Simulation summary

## gas-phase ligand exchange via proton transfer Al(CH3)2Cl + (CH3)2NNH2 → Al(CH3N(CH3)NH)(CH3)Cl + CH4
PBE0-D3(BJ)//ωB97X-D3(BJ) results
reaction enthalpy ΔHr (298 K): -106.5 kJ mol⁻¹